Computed values

Calculations on N at the O position paired with Zr at the Hf position (N_O–Zr_Hf) in HfO2 in Pca2_1 (q = 0, S = 1/2, 3-fold coordinated O site with a mean Hf–O distance of 2.10 Å, approximate C1 symmetry) with PBEsol on HSE06 geometries (remark: the electron may be partly the host's own) yield an integrated spin density summed over all Hf sites of 0.00 electrons, an integrated spin density summed over all N sites of 0.76 electrons, an integrated spin density summed over all O sites of 0.25 electrons and an integrated spin density summed over all Zr sites of -0.01 electrons.